We ran r2SCAN+SOC on ZrPt12In3 [P4/mmm] and found that its DOS within ~0.4 eV of EF is 0.560 states/eV per atom.
We ran DFT-r2SCAN on a (010)-oriented surface of Cu₂I₃ (copper iodide) [Cc] (12.3 Å thick film) and found that its workfunction is 5.9 eV.
When the (110) surface of Y4N2STe2 [C2/m] (11.1 Å film) is calculated with DFT-PBEsol, the electron affinity is 3.4 eV.
We ran DFT-r2SCAN on Ti₄Zr₂C₅ (titanium zirconium carbide) [R3̄m] and found that its a is 3.464 Å and its unit cell dimension c is 40.51 Å.
When ordered Cu₄Sn₀.₅Ge₀.₅ [P422] is calculated with DFT-r2SCAN, the ΔHf is 0.2 eV per atom.
When SrCu2SiS4 [I-42m] is calculated with DFT-r2SCAN (remark: doubtful), the electron band mass is 0.51 m_0.
When P substituting for S (site 3 of 3) in Y₃NiAlS₇ (yttrium nickel aluminum sulfide) [P6₃] (1/14 substitution) is calculated with DFT-HSE06 (remark: doubtful), the calculated largest energy gap near the Fermi level is 1.298 eV.
We ran MACE-MPA-0 (machine-learned potential) on Cu₃AgAl₄O₈ (copper silver aluminum oxide) [R3̄m] and found that its ΔHf is -2.2 eV per atom.
When a (112̄0)-oriented surface of Ni-Ag-Cu-In compound NiAgCu₂In₂ [P3m1] (8.8 Å thick film) is calculated with optPBE-vdW (remark: doubtful: it includes the strain energy of another functional's geometry), the surface energy γ is 0.8 J/m2.
When a neutral vacancy on the Hf sublattice (6-fold site) in Hf-Pd compound Hf₂Pd [Fd3̄m] (24 atoms per supercell) is calculated with DFT-r2SCAN, the average displacement of first-nearest-neighbor atoms away from the defect site is -0.059 Å and the maximum atomic displacement in the host lattice is 0.078 Å.
When Sb substituting for S (next to 1 Cr, 2 Ga and 1 Mg) in MgCrGaS4 [Imma] (1 in 16) is calculated with DFT-PBEsol (remark: doubtful: the moment doesn't fit the electron count, so bands are partly filled on this k-mesh), the calculated occupied-unoccupied gap is 0.000 eV.
We ran DFT (LDA) on the Au-Sn compound Au₂Sn [I4/mmm] and found that its DOS within ~0.2 eV of EF is 0.287 states/eV per atom and its average Fermi velocity is 10.75 10⁵ m/s.
When Ge substituting for Al in LaAg6Al2 [P4/mmm] (1 in 8) is calculated with DFT-r2SCAN, the a is 4.506 Å, the unit cell dimension c is 8.713 Å, the average distance from the impurity site to the 5 nearest atoms is 2.634 Å and the change in average atomic volume is -0.373 %.
When a neutral Ca-on-Ge antisite defect in CaGeO₃ (calcium metagermanate) [C2/c] (40 atoms per supercell) is calculated with DFT-r2SCAN (remark: doubtful: two programs disagree under PBEsol), the total magnetic moment per cell is 2 μB.
We ran DFT-PBEsol on Mg substituting for Fe in Fe₂B (diiron boride) [I4/mcm] (1/16 substitution) and found that its a is 5.010 Å, its unit cell dimension c is 4.195 Å, its average distance from the impurity site to the 15 nearest atoms is 2.512 Å and its change in average atomic volume is 1.999 %.
We ran TM on Pd2Au7 [P-31m] and found that its DOS within ~0.4 eV of EF is 0.366 states/eV per atom.
When a (001) slab of Au-Al compound Au₂Al (about 11 Å thick, with silver in place of the outermost gold) is calculated with DFT-PBEsol, the workfunction is 4.1 eV.
We ran DFT-HSE06 on a (101̄0)-oriented surface of Fe-Ni compound FeNi₂ [P6̄2m] (5.9 Å thick film) (remark: doubtful: it includes the strain energy of another functional's geometry) and found that its surface energy γ is 2.0 J/m2.
We ran DSH on a neutral B interstitial in Ga3Al4BN8 [Cm] (48-atom cell) and found that its calculated occupied-unoccupied gap is 1.976 eV, its total magnetic moment per cell is 1 μB and its largest atomic spin magnetic moment is 0.191 μB.
We ran DFT-r2SCAN on a two-dimensional (2D) nanosheet of PdSnS₄ (palladium tin sulfide) [P2/m] (2 layers thick) and found that its VBM depth below vacuum is 6.6 eV.
We ran MACE-MPA-0 (machine-learned potential) on the (10-10) surface of V2W [P63/mmc] (12.7 Å film) and found that its surface energy γ is 2.8 J/m2.
We ran DFT (LDA) on CsCdVCl6 [P312] and found that its largest atomic spin magnetic moment is 1.772 μB.
When the Sr-Cu-Ga-Sn compound Sr₂Cu₄GaSn₃ [P4̄m2] is calculated with DFT-r2SCAN, the DOS within ~0.4 eV of EF is 0.405 states/eV per atom.
When Cu substituting for Ni (3-fold site) in Ti₄NbNi₃Ge₄ (titanium niobium nickel germanide) [Pm] (1/6 substitution) is calculated with DFT-PBEsol, the ΔE_sub is 0.6 eV.
When the wurtzite lithium bromide (101̄0) surface (3.6 Å thick film) is calculated with PBEsol+D3, the VBM depth below vacuum is 7.2 eV.
When a neutral vacancy on the F sublattice (site 2 of 3) in a sheet of MgV₂O₂F₈ (supercell size: 26 atoms, reference: pure elements) is calculated with DFT-r2SCAN, the formation energy is 3.8 eV.
We ran DFT-PBEsol on Fr2NiCl6 [Fm-3m] (remark: without LO-TO splitting) and found that its highest Γ-point phonon frequency is 358 1/cm.
When the Ti-Co-Cu compound Ti₃Co₂Cu₃ [P6̄2m] is calculated with WC, the DOS within ~0.2 eV of EF is 0.648 states/eV per atom.
When Cr substituting for Zn in ZnGa2O4 [I41/amd] (1 in 4) is calculated with PBEsol+DMFT, the max. long-lived d moment (PM state) is 3.861 μB and the maximum short-time (τ = 0) d-shell moment is 3.900 μB.
We ran DFT-r2SCAN on Ge substituting for P in rhabdophane-type lanthanum phosphate (1/6 substitution) and found that its total magnetic moment per cell is 1 μB and its largest atomic spin magnetic moment is 0.121 μB.
When a (112̄0)-oriented surface of BaPdGe₂ (barium palladium germanide) [R3̄m] (6.4 Å thick film) is calculated with DFT-HSE06 (remark: doubtful: it includes the strain energy of another functional's geometry), the surface energy γ is 0.7 J/m2.
We ran DFT-PBEsol on Ag₂Sn₂SiGeSe₈ [C2] and found that its DOS within ~0.4 eV of EF is 0.356 states/eV per atom.